## YScInN$_{3}$ (Imm2, No. 44)
GGA-PBEsol results
formation energy per atom: -1.23 eV per atom

## TaSnS$_{2}$ (P6$_{3}$/mmc, No. 194)
GGA-PBEsol results
formation energy per atom: -0.95 eV per atom

## Pd$_{3}$Ge$_{2}$ (P-6m2, No. 187)
PET-OMat-S (machine-learned potential) results
formation energy per atom: -0.33 eV per atom

## TaLiS2 (P63/mmc)
GGA-PBEsol results
formation energy per atom: -1.13 eV per atom

## ordered Mg$_{0.5}$Zn$_{0.5}$F$_{2}$ (Cmmm, No. 65)
GGA-PBE results
formation energy per atom: -2.92 eV per atom

## Mg2SnHgO4 (R3m)
r²SCAN results
remark: doubtful: it includes the strain energy of another functional's geometry
formation energy per atom: -1.85 eV per atom

## GeHfO$_{4}$ (Cmmm, No. 65)
revPBE results
formation energy per atom: -2.38 eV per atom

## C40 tungsten silicide
GGA-PBEsol results
remark: doubtful: it includes the strain energy of another functional's geometry
formation energy per atom: -0.37 eV per atom
experiment: WSi2 (MoSi2-type, C11b, I4/mmm): formation enthalpy -92 kJ/mol (298 K)

## Mg$_{8}$Ni$_{4}$B (Fd-3m, No. 227)
GGA-PBE results
formation energy per atom: -0.20 eV per atom

## MgMnTe$_{2}$ (Pmn2$_{1}$, No. 31)
LDA results
remark: not the ground state; doubtful: it includes the strain energy of another functional's geometry
formation energy per atom: -0.18 eV per atom

## Sr$_{2}$HfZrO$_{6}$ (Fm-3m, No. 225)
GGA-PBE results
formation energy per atom: -3.30 eV per atom

## Pt$_{3}$Au$_{2}$CuSn$_{6}$ (P-3m1, No. 164)
revPBE results
formation energy per atom: -0.26 eV per atom